Relaxed structures from a DFT study of these cases:
- a 2-atom In cluster on θ-TaN(0001), with a full layer of NH in the places of the next N
- a single In adatom on θ-TaN(0001), with a full layer of NH in the places of the next N
- a 3-atom In cluster on θ-TaN(0001), with a full layer of NH in the places of the next N
- a 4-atom In cluster on θ-TaN(0001), with a full layer of NH in the places of the next N

They can include metastable forms and reference structures, such as a clean host or a free molecule. Learned potentials proposed many of the starting structures, and made any amorphous part.

A slab (H12In3N48Ta48, net moment 3.9 μB), relaxed in r2SCAN+rVV10 with the first 36 atoms held:
111
Lattice="10.1499 0 0 -5.0749 8.79 0 0 0 29.4" pbc="T T F"
Ta 0 0 2
Ta 5.075 0 2
Ta 2.537 1.465 2
Ta 7.612 1.465 2
Ta 0 2.93 2
Ta 5.075 2.93 2
Ta -2.538 4.395 2
Ta 2.537 4.395 2
Ta 0 5.86 2
Ta 5.075 5.86 2
Ta -2.538 7.325 2
Ta 2.537 7.325 2
N 3.383 0 3.44
N 8.458 0 3.44
N 0.846 1.465 3.44
N 5.921 1.465 3.44
N -1.692 2.93 3.44
N 3.383 2.93 3.44
N 0.846 4.395 3.44
N 5.921 4.395 3.44
N -1.692 5.86 3.44
N 3.383 5.86 3.44
N -4.229 7.325 3.44
N 0.846 7.325 3.44
Ta 0 0 4.88
Ta 5.075 0 4.88
Ta 2.537 1.465 4.88
Ta 7.612 1.465 4.88
Ta 0 2.93 4.88
Ta 5.075 2.93 4.88
Ta -2.538 4.395 4.88
Ta 2.537 4.395 4.88
Ta 0 5.86 4.88
Ta 5.075 5.86 4.88
Ta -2.538 7.325 4.88
Ta 2.537 7.325 4.88
N 3.386 0 6.316
N 0.845 1.463 6.316
N 5.92 1.463 6.316
N 3.382 2.93 6.314
N 8.457 2.929 6.314
N 0.845 4.395 6.313
N 5.92 4.396 6.313
N -1.692 5.86 6.314
N 3.382 5.863 6.316
N -4.23 7.327 6.316
N 0.847 7.327 6.318
N 3.384 8.788 6.319
Ta 5.079 0.001 7.776
Ta 2.539 1.464 7.768
Ta 7.613 1.461 7.768
Ta -0.003 2.926 7.765
Ta 5.073 2.931 7.766
Ta 2.534 4.397 7.766
Ta 7.61 4.395 7.765
Ta 0.001 5.862 7.765
Ta 5.073 5.864 7.767
Ta -2.534 7.327 7.767
Ta 2.538 7.326 7.779
Ta -5.073 8.788 7.778
N 3.402 0.001 9.186
N 0.843 1.454 9.184
N 5.924 1.462 9.186
N 3.377 2.933 9.174
N 8.448 2.921 9.174
N 0.834 4.394 9.172
N 5.911 4.401 9.171
N -1.688 5.86 9.172
N 3.374 5.87 9.187
N -4.226 7.334 9.187
N 0.855 7.336 9.199
N 3.391 8.779 9.203
Ta 2.547 1.467 10.631
Ta 7.616 1.459 10.624
Ta -0.017 2.922 10.623
Ta 5.061 2.938 10.625
Ta 2.517 4.396 10.628
Ta 7.605 4.394 10.632
Ta -0.005 5.853 10.621
Ta 5.071 5.872 10.622
Ta -2.517 7.326 10.626
Ta 0.008 0.004 10.69
Ta 5.075 0.005 10.686
Ta 2.533 7.317 10.69
N 3.353 0.009 11.935
N 0.885 1.51 11.944
N 3.378 2.943 11.873
N 8.451 2.932 11.875
N 0.834 4.387 11.874
N 5.918 4.401 11.872
N 3.414 5.805 11.944
N -1.693 5.852 11.876
N -4.173 7.287 11.95
N 5.958 1.521 11.953
N 0.849 7.349 12.036
N 3.408 8.768 12.036
H 0.388 6.654 12.64
H 8.108 0.677 12.688
H 1.026 2.05 12.794
H 6.148 2.084 12.78
H 3.651 5.266 12.773
H 6.111 6.731 12.791
H -2.195 8.686 12.832
H 3.372 2.916 12.887
H -1.676 3.002 12.886
H 0.821 4.374 12.888
H 5.923 4.397 12.887
H -1.73 5.81 12.889
In 0.243 0.003 13.759
In 5.038 0.193 13.76
In 2.619 7.16 13.806

A slab (H12In3N48Ta48), relaxed in RPBE with the first 36 atoms held:
111
Lattice="10.1499 0 0 -5.0749 8.79 0 0 0 29.4" pbc="T T F"
Ta 0 0 2
Ta 5.075 0 2
Ta 2.537 1.465 2
Ta 7.612 1.465 2
Ta 0 2.93 2
Ta 5.075 2.93 2
Ta -2.538 4.395 2
Ta 2.537 4.395 2
Ta 0 5.86 2
Ta 5.075 5.86 2
Ta -2.538 7.325 2
Ta 2.537 7.325 2
N 3.383 0 3.44
N 8.458 0 3.44
N 0.846 1.465 3.44
N 5.921 1.465 3.44
N -1.692 2.93 3.44
N 3.383 2.93 3.44
N 0.846 4.395 3.44
N 5.921 4.395 3.44
N -1.692 5.86 3.44
N 3.383 5.86 3.44
N -4.229 7.325 3.44
N 0.846 7.325 3.44
Ta 0 0 4.88
Ta 5.075 0 4.88
Ta 2.537 1.465 4.88
Ta 7.612 1.465 4.88
Ta 0 2.93 4.88
Ta 5.075 2.93 4.88
Ta -2.538 4.395 4.88
Ta 2.537 4.395 4.88
Ta 0 5.86 4.88
Ta 5.075 5.86 4.88
Ta -2.538 7.325 4.88
Ta 2.537 7.325 4.88
N 3.385 0 6.338
N 0.845 1.462 6.338
N 5.921 1.463 6.338
N 3.383 2.93 6.335
N 8.457 2.928 6.335
N 0.845 4.395 6.334
N 5.92 4.396 6.334
N -1.692 5.861 6.335
N 3.382 5.863 6.339
N -4.23 7.327 6.338
N 0.848 7.327 6.34
N 3.384 8.788 6.342
Ta 5.079 0.001 7.823
Ta 2.538 1.464 7.81
Ta 7.613 1.46 7.813
Ta -0.003 2.926 7.807
Ta 5.073 2.93 7.808
Ta 2.534 4.398 7.808
Ta 7.61 4.395 7.807
Ta 0.001 5.863 7.808
Ta 5.073 5.864 7.811
Ta -2.535 7.327 7.81
Ta 2.538 7.327 7.827
Ta -5.074 8.788 7.825
N 0.842 1.453 9.249
N 3.377 2.932 9.235
N 8.448 2.92 9.236
N 0.833 4.395 9.233
N 5.912 4.401 9.233
N -1.687 5.86 9.234
N 3.403 0.001 9.251
N 5.923 1.46 9.252
N 3.374 5.871 9.253
N -4.227 7.335 9.253
N 0.855 7.337 9.268
N 3.392 8.778 9.274
Ta 2.546 1.467 10.712
Ta 7.616 1.458 10.712
Ta -0.017 2.922 10.707
Ta 5.062 2.938 10.709
Ta 2.517 4.394 10.713
Ta 7.606 4.394 10.714
Ta -0.005 5.853 10.705
Ta 5.071 5.871 10.711
Ta -2.517 7.325 10.709
Ta 0.011 0.004 10.794
Ta 5.076 0.005 10.789
Ta 2.533 7.315 10.793
N 3.343 0.009 12.043
N 3.378 2.942 11.977
N 8.451 2.936 11.979
N 0.834 4.386 11.979
N 5.92 4.399 11.976
N 3.414 5.795 12.05
N -1.694 5.851 11.981
N 0.885 1.52 12.05
N 5.958 1.529 12.06
N -4.172 7.276 12.053
N 3.406 8.77 12.143
N 0.847 7.349 12.155
H 0.363 6.649 12.746
H 8.099 0.659 12.82
H 1.063 2.03 12.919
H 6.156 2.064 12.911
H 3.652 5.285 12.903
H 6.166 6.776 12.926
H -2.218 8.701 12.941
H 3.38 2.923 12.996
H -1.673 3.002 12.996
H 0.817 4.367 12.998
H 5.927 4.401 12.996
H -1.73 5.801 12.999
In 0.235 0.021 13.981
In 4.991 0.214 13.973
In 2.578 7.135 14.022

A slab (H12In3N48Ta48, net moment 3.8 μB), relaxed in r2SCAN+rVV10 with the first 36 atoms held:
111
Lattice="10.1499 0 0 -5.0749 8.79 0 0 0 29.4" pbc="T T F"
Ta 0 0 2
Ta 5.075 0 2
Ta 2.537 1.465 2
Ta 7.612 1.465 2
Ta 0 2.93 2
Ta 5.075 2.93 2
Ta -2.538 4.395 2
Ta 2.537 4.395 2
Ta 0 5.86 2
Ta 5.075 5.86 2
Ta -2.538 7.325 2
Ta 2.537 7.325 2
N 3.383 0 3.44
N 8.458 0 3.44
N 0.846 1.465 3.44
N 5.921 1.465 3.44
N -1.692 2.93 3.44
N 3.383 2.93 3.44
N 0.846 4.395 3.44
N 5.921 4.395 3.44
N -1.692 5.86 3.44
N 3.383 5.86 3.44
N -4.229 7.325 3.44
N 0.846 7.325 3.44
Ta 0 0 4.88
Ta 5.075 0 4.88
Ta 2.537 1.465 4.88
Ta 7.612 1.465 4.88
Ta 0 2.93 4.88
Ta 5.075 2.93 4.88
Ta -2.538 4.395 4.88
Ta 2.537 4.395 4.88
Ta 0 5.86 4.88
Ta 5.075 5.86 4.88
Ta -2.538 7.325 4.88
Ta 2.537 7.325 4.88
N 8.458 0 6.313
N 0.845 1.465 6.313
N 5.92 1.466 6.315
N -1.692 2.931 6.315
N 3.383 2.931 6.315
N 0.847 4.395 6.315
N 5.92 4.396 6.316
N -1.692 5.861 6.315
N 3.385 5.859 6.317
N 0.846 7.326 6.313
N 5.92 7.322 6.317
N -1.693 8.789 6.315
Ta 5.073 0.001 7.766
Ta 2.535 1.464 7.765
Ta 7.61 1.469 7.768
Ta 0 2.932 7.766
Ta 5.073 2.931 7.772
Ta -2.538 4.397 7.772
Ta 2.541 4.395 7.773
Ta 0.002 5.862 7.765
Ta 5.077 5.857 7.779
Ta -2.539 7.321 7.773
Ta 2.54 7.325 7.765
Ta 5.073 8.787 7.765
N 8.457 0.002 9.174
N 0.841 1.459 9.173
N 5.912 1.474 9.178
N -1.695 2.942 9.178
N 3.376 2.929 9.182
N 0.86 4.4 9.182
N 5.921 4.394 9.195
N -1.688 5.866 9.182
N 3.397 5.859 9.192
N 0.853 7.326 9.173
N 5.915 7.312 9.192
N -1.704 8.78 9.182
Ta 5.073 0.003 10.636
Ta 10.147 0.004 10.621
Ta 2.525 1.457 10.623
Ta 7.61 1.468 10.639
Ta -0.002 2.933 10.636
Ta 5.063 2.918 10.642
Ta -2.522 4.4 10.641
Ta 0.012 5.867 10.623
Ta 2.536 7.329 10.621
Ta 2.517 4.397 10.661
Ta 5.073 5.864 10.683
Ta -2.53 7.343 10.661
N 3.392 0.019 11.89
N 0.841 1.465 11.875
N 5.926 1.46 11.882
N 8.459 2.923 11.882
N 0.824 4.397 11.89
N 0.848 7.329 11.875
N 3.386 8.785 11.878
N 3.404 2.943 11.995
N 5.96 4.326 12.043
N -1.714 5.848 11.995
N 3.393 5.846 11.999
N 5.928 7.31 11.999
H 3.08 2.246 12.673
H 6.352 3.653 12.701
H -0.948 5.779 12.673
H 3.068 6.523 12.695
H 5.502 7.929 12.694
H 8.412 0.081 12.887
H 5.899 1.404 12.895
H 0.803 1.489 12.888
H -1.627 2.918 12.895
H 0.836 4.364 12.903
H 0.846 7.374 12.888
H -1.659 8.784 12.903
In 4.04 4.391 13.558
In -3.285 6.024 13.558
In 5.838 4.54 16.026

A slab (H12In3N48Ta48, net moment 0.4 μB), relaxed in RPBE with the first 36 atoms held:
111
Lattice="10.1499 0 0 -5.0749 8.79 0 0 0 29.4" pbc="T T F"
Ta 0 0 2
Ta 5.075 0 2
Ta 2.537 1.465 2
Ta 7.612 1.465 2
Ta 0 2.93 2
Ta 5.075 2.93 2
Ta -2.538 4.395 2
Ta 2.537 4.395 2
Ta 0 5.86 2
Ta 5.075 5.86 2
Ta -2.538 7.325 2
Ta 2.537 7.325 2
N 3.383 0 3.44
N 8.458 0 3.44
N 0.846 1.465 3.44
N 5.921 1.465 3.44
N -1.692 2.93 3.44
N 3.383 2.93 3.44
N 0.846 4.395 3.44
N 5.921 4.395 3.44
N -1.692 5.86 3.44
N 3.383 5.86 3.44
N -4.229 7.325 3.44
N 0.846 7.325 3.44
Ta 0 0 4.88
Ta 5.075 0 4.88
Ta 2.537 1.465 4.88
Ta 7.612 1.465 4.88
Ta 0 2.93 4.88
Ta 5.075 2.93 4.88
Ta -2.538 4.395 4.88
Ta 2.537 4.395 4.88
Ta 0 5.86 4.88
Ta 5.075 5.86 4.88
Ta -2.538 7.325 4.88
Ta 2.537 7.325 4.88
N 8.458 0 6.334
N 0.845 1.465 6.335
N 5.92 1.466 6.337
N -1.692 2.931 6.337
N 3.383 2.931 6.337
N 0.847 4.395 6.337
N 5.92 4.396 6.339
N -1.693 5.861 6.337
N 3.385 5.859 6.339
N 0.846 7.325 6.335
N 5.92 7.322 6.339
N -1.693 8.789 6.337
Ta 5.073 0.001 7.809
Ta 2.535 1.464 7.809
Ta 7.61 1.469 7.811
Ta 0 2.932 7.809
Ta 5.073 2.932 7.817
Ta -2.538 4.397 7.817
Ta 2.541 4.395 7.818
Ta 0.002 5.861 7.809
Ta 5.077 5.857 7.826
Ta -2.539 7.321 7.818
Ta 2.541 7.324 7.809
Ta 5.074 8.787 7.809
N 8.457 0.002 9.237
N 0.841 1.46 9.237
N 5.912 1.473 9.242
N -1.695 2.942 9.242
N 3.376 2.929 9.247
N 0.86 4.4 9.248
N -1.688 5.866 9.247
N 0.852 7.327 9.237
N -1.704 8.78 9.248
N 5.921 4.394 9.262
N 3.398 5.858 9.259
N 5.915 7.311 9.259
Ta 5.072 0.003 10.72
Ta 10.146 0.003 10.705
Ta 2.526 1.458 10.708
Ta 7.61 1.469 10.721
Ta -0.001 2.934 10.72
Ta 5.062 2.92 10.733
Ta -2.523 4.401 10.733
Ta 0.011 5.867 10.708
Ta 2.537 7.329 10.705
Ta 2.52 4.397 10.755
Ta 5.074 5.861 10.785
Ta -2.531 7.34 10.755
N 3.391 0.021 11.999
N 0.84 1.465 11.982
N 5.928 1.458 11.987
N 8.46 2.921 11.987
N 0.824 4.398 11.999
N 0.849 7.33 11.982
N 3.385 8.787 11.983
N 3.405 2.946 12.11
N 5.96 4.325 12.134
N -1.717 5.848 12.11
N 3.39 5.849 12.109
N -4.223 7.314 12.109
H 3.075 2.243 12.786
H -0.943 5.781 12.786
H 3.067 6.526 12.813
H 5.501 7.932 12.812
H 6.324 3.703 12.859
H 3.417 -0.001 13.018
H 8.41 0.083 12.997
H 5.911 1.405 13.005
H 0.799 1.485 13
H -1.635 2.908 13.005
H 0.83 4.365 13.017
H 0.851 7.375 13
In 4 4.392 13.783
In -3.265 6.061 13.784
In 5.577 4.991 16.482

A slab (H12In4N48Ta48), relaxed in PBEsol with the first 36 atoms held:
112
Lattice="10.1499 0 0 -5.0749 8.79 0 0 0 29.4" pbc="T T F"
Ta 0 0 2
Ta 5.075 0 2
Ta 2.537 1.465 2
Ta 7.612 1.465 2
Ta 0 2.93 2
Ta 5.075 2.93 2
Ta -2.538 4.395 2
Ta 2.537 4.395 2
Ta 0 5.86 2
Ta 5.075 5.86 2
Ta -2.538 7.325 2
Ta 2.537 7.325 2
N 3.383 0 3.44
N 8.458 0 3.44
N 0.846 1.465 3.44
N 5.921 1.465 3.44
N -1.692 2.93 3.44
N 3.383 2.93 3.44
N 0.846 4.395 3.44
N 5.921 4.395 3.44
N -1.692 5.86 3.44
N 3.383 5.86 3.44
N -4.229 7.325 3.44
N 0.846 7.325 3.44
Ta 0 0 4.88
Ta 5.075 0 4.88
Ta 2.537 1.465 4.88
Ta 7.612 1.465 4.88
Ta 0 2.93 4.88
Ta 5.075 2.93 4.88
Ta -2.538 4.395 4.88
Ta 2.537 4.395 4.88
Ta 0 5.86 4.88
Ta 5.075 5.86 4.88
Ta -2.538 7.325 4.88
Ta 2.537 7.325 4.88
N 3.386 -0.001 6.311
N 8.458 0.003 6.315
N 0.845 1.464 6.311
N 5.923 1.463 6.315
N 3.384 2.93 6.309
N 8.455 2.929 6.315
N 0.845 4.394 6.309
N 5.922 4.395 6.311
N -1.694 5.858 6.311
N 3.383 5.861 6.309
N -4.23 7.328 6.311
N 0.845 7.326 6.311
Ta 0 0.004 7.764
Ta 2.54 1.464 7.752
Ta 7.612 1.465 7.769
Ta -0.004 2.928 7.754
Ta 5.079 2.928 7.754
Ta 2.537 4.395 7.752
Ta 7.609 4.393 7.764
Ta -0.003 5.858 7.752
Ta 5.074 5.863 7.752
Ta -2.538 7.325 7.753
Ta 2.538 7.33 7.754
Ta 0.003 8.788 7.764
N 8.465 0.013 9.186
N 0.846 1.465 9.168
N 5.928 1.453 9.186
N 3.393 2.93 9.155
N 8.444 2.93 9.186
N 0.84 4.386 9.155
N 5.921 4.395 9.168
N -1.702 5.848 9.168
N 3.378 5.869 9.155
N -4.235 7.34 9.168
N 0.845 7.325 9.168
N -1.676 8.788 9.168
Ta 2.556 1.466 10.593
Ta -0.002 2.934 10.594
Ta 5.073 2.927 10.594
Ta 2.537 4.395 10.611
Ta -0.009 5.844 10.593
Ta 5.065 5.876 10.593
Ta -2.538 7.326 10.595
Ta 2.541 7.325 10.594
Ta 0.013 0.003 10.668
Ta 7.612 1.465 10.665
Ta 7.603 4.406 10.668
Ta -0.005 8.777 10.668
N 3.384 2.935 11.848
N 0.849 4.392 11.848
N 3.379 5.859 11.848
N 0.886 1.529 11.916
N 5.846 4.399 11.915
N -1.671 5.906 11.902
N -4.2 7.284 11.901
N 0.88 7.258 11.915
N -1.741 8.786 11.901
N 8.478 0.007 11.97
N 5.916 1.445 11.97
N 8.443 2.944 11.97
H 5.498 2.111 12.652
H -0.921 2.971 12.652
H 3.032 8.105 12.652
H 2.848 0.046 12.813
H 1.235 1.972 12.777
H 5.289 4.477 12.778
H -1.385 6.304 12.812
H 1.09 6.733 12.776
H 6.151 6.84 12.813
H 3.358 2.947 12.872
H 0.873 4.409 12.872
H 3.382 5.831 12.872
In 0.182 0.036 13.752
In 7.491 4.54 13.751
In -0.061 8.611 13.751
In 7.611 1.468 13.906

A slab (H12In4N48Ta48), relaxed in PBEsol with the first 36 atoms held:
112
Lattice="10.1499 0 0 -5.0749 8.79 0 0 0 29.4" pbc="T T F"
Ta 0 0 2
Ta 5.075 0 2
Ta 2.537 1.465 2
Ta 7.612 1.465 2
Ta 0 2.93 2
Ta 5.075 2.93 2
Ta -2.538 4.395 2
Ta 2.537 4.395 2
Ta 0 5.86 2
Ta 5.075 5.86 2
Ta -2.538 7.325 2
Ta 2.537 7.325 2
N 3.383 0 3.44
N 8.458 0 3.44
N 0.846 1.465 3.44
N 5.921 1.465 3.44
N -1.692 2.93 3.44
N 3.383 2.93 3.44
N 0.846 4.395 3.44
N 5.921 4.395 3.44
N -1.692 5.86 3.44
N 3.383 5.86 3.44
N -4.229 7.325 3.44
N 0.846 7.325 3.44
Ta 0 0 4.88
Ta 5.075 0 4.88
Ta 2.537 1.465 4.88
Ta 7.612 1.465 4.88
Ta 0 2.93 4.88
Ta 5.075 2.93 4.88
Ta -2.538 4.395 4.88
Ta 2.537 4.395 4.88
Ta 0 5.86 4.88
Ta 5.075 5.86 4.88
Ta -2.538 7.325 4.88
Ta 2.537 7.325 4.88
N 3.384 0.001 6.309
N 8.457 -0.001 6.311
N 0.847 1.464 6.309
N 5.92 1.467 6.311
N 3.386 2.93 6.312
N 8.457 2.93 6.309
N 0.847 4.396 6.308
N 5.919 4.393 6.312
N -1.692 5.858 6.309
N 3.382 5.862 6.311
N 0.847 7.326 6.311
N 5.919 7.324 6.308
Ta -0.001 0 7.753
Ta 5.075 0.002 7.758
Ta 2.542 1.465 7.759
Ta 7.61 1.466 7.758
Ta 0.001 2.93 7.751
Ta 5.075 2.929 7.767
Ta 2.539 4.397 7.755
Ta 7.61 4.391 7.759
Ta -0.001 5.861 7.753
Ta 5.072 5.859 7.755
Ta -2.538 7.324 7.751
Ta 2.535 7.329 7.765
N 8.453 0.001 9.172
N 0.857 1.464 9.162
N 5.919 1.467 9.177
N -1.689 2.931 9.161
N 3.393 2.933 9.176
N 0.848 4.394 9.155
N 5.913 4.387 9.176
N -1.697 5.85 9.162
N 3.375 5.875 9.172
N 0.847 7.33 9.172
N 5.92 7.322 9.155
N -1.695 8.788 9.161
Ta 2.518 1.465 10.631
Ta 7.621 1.467 10.609
Ta 0.006 2.928 10.595
Ta -2.528 4.412 10.631
Ta 2.526 4.401 10.597
Ta 0.004 5.85 10.602
Ta 5.075 5.873 10.597
Ta -2.539 7.319 10.594
Ta -5.069 8.782 10.602
Ta -0.006 8.784 10.608
Ta 5.068 2.941 10.668
Ta 2.539 7.322 10.672
N 0.844 4.386 11.848
N -4.22 7.322 11.848
N 3.399 0.016 11.943
N 8.47 0.05 11.921
N 5.946 1.422 11.939
N 0.822 1.463 11.859
N 8.437 2.925 11.943
N 3.414 5.807 11.881
N -1.678 5.879 11.859
N 0.797 7.34 11.92
N 3.375 2.916 11.956
N 5.938 4.395 11.956
H -0.95 2.901 12.645
H -2.035 8.129 12.642
H 3.018 3.534 12.703
H 5.585 5.014 12.705
H 8.907 0.422 12.777
H 6.259 0.867 12.763
H 0.255 7.148 12.777
H 0.883 1.453 12.88
H 0.849 4.426 12.871
H 3.511 5.642 12.896
H -1.701 5.82 12.88
H 5.892 7.338 12.871
In 4.039 1.444 13.568
In 6.875 3.077 13.565
In 2.381 7.595 13.768
In 6.138 1.081 15.793

A slab (H12In4N48Ta48, net moment 0.8 μB), relaxed in PBEsol with the first 36 atoms held:
112
Lattice="10.1499 0 0 -5.0749 8.79 0 0 0 29.4" pbc="T T F"
Ta 0 0 2
Ta 5.075 0 2
Ta 2.537 1.465 2
Ta 7.612 1.465 2
Ta 0 2.93 2
Ta 5.075 2.93 2
Ta -2.538 4.395 2
Ta 2.537 4.395 2
Ta 0 5.86 2
Ta 5.075 5.86 2
Ta -2.538 7.325 2
Ta 2.537 7.325 2
N 3.383 0 3.44
N 8.458 0 3.44
N 0.846 1.465 3.44
N 5.921 1.465 3.44
N -1.692 2.93 3.44
N 3.383 2.93 3.44
N 0.846 4.395 3.44
N 5.921 4.395 3.44
N -1.692 5.86 3.44
N 3.383 5.86 3.44
N -4.229 7.325 3.44
N 0.846 7.325 3.44
Ta 0 0 4.88
Ta 5.075 0 4.88
Ta 2.537 1.465 4.88
Ta 7.612 1.465 4.88
Ta 0 2.93 4.88
Ta 5.075 2.93 4.88
Ta -2.538 4.395 4.88
Ta 2.537 4.395 4.88
Ta 0 5.86 4.88
Ta 5.075 5.86 4.88
Ta -2.538 7.325 4.88
Ta 2.537 7.325 4.88
N 3.385 0.001 6.311
N 8.457 -0.001 6.309
N 0.847 1.465 6.31
N 5.92 1.464 6.31
N -1.692 2.929 6.309
N 3.383 2.929 6.309
N 0.845 4.395 6.308
N 5.92 4.395 6.309
N -1.692 5.86 6.307
N 3.383 5.861 6.31
N -4.229 7.324 6.308
N 0.846 7.328 6.311
Ta 5.077 0.003 7.765
Ta 2.541 1.465 7.761
Ta 7.612 1.463 7.758
Ta 0 2.928 7.755
Ta 5.073 2.929 7.758
Ta 2.534 4.396 7.755
Ta 7.61 4.392 7.755
Ta -0.001 5.863 7.754
Ta 5.073 5.86 7.755
Ta -2.535 7.325 7.754
Ta 2.536 7.329 7.761
Ta -5.073 8.788 7.755
N 3.398 0.002 9.176
N 0.859 1.459 9.168
N 5.922 1.467 9.175
N 3.375 2.931 9.166
N 8.456 2.919 9.161
N 0.84 4.4 9.158
N 5.912 4.388 9.161
N -1.692 5.859 9.157
N 3.371 5.869 9.168
N -4.223 7.323 9.158
N 0.84 7.339 9.176
N 3.388 8.783 9.166
Ta 2.516 1.463 10.637
Ta 7.631 1.464 10.612
Ta -0.003 2.927 10.615
Ta 5.065 2.946 10.612
Ta 2.526 4.402 10.604
Ta 7.612 4.394 10.613
Ta -0.003 5.856 10.597
Ta 5.074 5.856 10.615
Ta -2.54 7.32 10.597
Ta 2.546 7.306 10.637
Ta -5.064 8.783 10.604
Ta 5.074 -0.001 10.653
N 0.825 1.461 11.866
N -1.695 2.937 11.854
N 0.84 4.396 11.851
N 5.928 4.396 11.854
N 3.39 5.84 11.866
N -1.689 5.866 11.851
N -4.225 7.321 11.851
N 3.395 0.008 11.961
N 8.43 0.01 11.972
N 5.963 1.538 11.998
N 3.406 2.911 11.972
N 0.847 7.34 11.961
H 9.229 0.068 12.634
H 3.057 3.633 12.633
H 6.354 2.22 12.671
H 0.401 6.733 12.675
H -1.982 8.108 12.675
H 0.842 1.496 12.887
H -1.664 2.945 12.878
H 0.786 4.384 12.871
H 5.92 4.427 12.879
H -1.732 5.79 12.871
H 3.412 5.873 12.887
H 5.942 7.268 12.871
In 4.068 1.47 13.498
In 1.776 8.656 13.497
In 6.17 1.898 15.747
In -0.378 8.138 15.78

A slab (H12In4N48Ta48, net moment 3.9 μB), relaxed in r2SCAN+rVV10 with the first 36 atoms held:
112
Lattice="10.1499 0 0 -5.0749 8.79 0 0 0 29.4" pbc="T T F"
Ta 0 0 2
Ta 5.075 0 2
Ta 2.537 1.465 2
Ta 7.612 1.465 2
Ta 0 2.93 2
Ta 5.075 2.93 2
Ta -2.538 4.395 2
Ta 2.537 4.395 2
Ta 0 5.86 2
Ta 5.075 5.86 2
Ta -2.538 7.325 2
Ta 2.537 7.325 2
N 3.383 0 3.44
N 8.458 0 3.44
N 0.846 1.465 3.44
N 5.921 1.465 3.44
N -1.692 2.93 3.44
N 3.383 2.93 3.44
N 0.846 4.395 3.44
N 5.921 4.395 3.44
N -1.692 5.86 3.44
N 3.383 5.86 3.44
N -4.229 7.325 3.44
N 0.846 7.325 3.44
Ta 0 0 4.88
Ta 5.075 0 4.88
Ta 2.537 1.465 4.88
Ta 7.612 1.465 4.88
Ta 0 2.93 4.88
Ta 5.075 2.93 4.88
Ta -2.538 4.395 4.88
Ta 2.537 4.395 4.88
Ta 0 5.86 4.88
Ta 5.075 5.86 4.88
Ta -2.538 7.325 4.88
Ta 2.537 7.325 4.88
N 3.386 -0.001 6.317
N 8.458 0.003 6.32
N 0.845 1.464 6.317
N 5.923 1.463 6.32
N 3.384 2.93 6.315
N 8.455 2.929 6.32
N 0.845 4.394 6.315
N 5.922 4.395 6.317
N -1.694 5.858 6.317
N 3.383 5.861 6.315
N -4.23 7.328 6.317
N 0.845 7.326 6.317
Ta 0 0.004 7.775
Ta 2.54 1.464 7.764
Ta 7.612 1.465 7.78
Ta -0.004 2.928 7.766
Ta 5.078 2.928 7.766
Ta 2.537 4.395 7.764
Ta 7.608 4.393 7.775
Ta -0.003 5.858 7.764
Ta 5.074 5.863 7.764
Ta -2.538 7.325 7.765
Ta 2.538 7.329 7.766
Ta 0.003 8.788 7.775
N 8.465 0.013 9.203
N 0.846 1.466 9.185
N 5.929 1.452 9.204
N 3.394 2.93 9.173
N 8.444 2.929 9.204
N 0.84 4.386 9.173
N 5.92 4.395 9.185
N -1.702 5.848 9.185
N 3.378 5.869 9.173
N -4.235 7.34 9.185
N 0.846 7.325 9.185
N -1.676 8.787 9.185
Ta 2.555 1.466 10.617
Ta -0.002 2.931 10.618
Ta 5.075 2.928 10.618
Ta 2.538 4.395 10.633
Ta -0.008 5.844 10.617
Ta 5.065 5.875 10.616
Ta -2.538 7.325 10.622
Ta 2.539 7.326 10.618
Ta 0.01 0.002 10.686
Ta 7.613 1.465 10.688
Ta 7.605 4.404 10.686
Ta -0.004 8.78 10.686
N 3.385 2.934 11.877
N 0.848 4.391 11.877
N -1.676 5.901 11.933
N 3.379 5.86 11.876
N -4.203 7.291 11.934
N -1.734 8.784 11.933
N 8.486 0.015 12.024
N 5.921 1.432 12.025
N 0.885 1.524 11.953
N 8.43 2.947 12.024
N 5.85 4.4 11.953
N 0.877 7.262 11.952
H 5.467 2.11 12.651
H -0.907 3.002 12.653
H 3.055 8.076 12.655
H 2.848 0.069 12.824
H 1.233 1.995 12.785
H 5.267 4.475 12.785
H -1.369 6.289 12.825
H 1.106 6.726 12.786
H 6.128 6.826 12.823
H 3.354 2.953 12.891
H 0.881 4.409 12.891
H 3.374 5.822 12.891
In 0.211 0.036 13.769
In 7.475 4.556 13.769
In -0.075 8.592 13.768
In 7.612 1.465 13.885
